First-principles data

| Formula | Case | Theory | Remark | Harmonic normal-mode frequency [cm^-1] |
|---|---|---|---|---|
| α-cristobalite SiO2(101) surface with 4.9 single silanol groups per nm² | gain peak (mostly the umbrella of CH3 bonded to C) in the infrared difference spectrum (after less before, reacting groups only, field normal to the surface, 20 cm-1 line width) of the step O-SiMe3* + [AlMe2(OiPr)]2 → O-Al2Me3(OiPr)2* + SiMe4 (earlier: SiMe3(NMe2) binds at O-H and loses NMe2 as HNMe2), 1.6 nm² surface cell | r2SCAN+rVV10 | such values missed their lab check in r2SCAN+rVV10; the product may have lower forms | 1390 |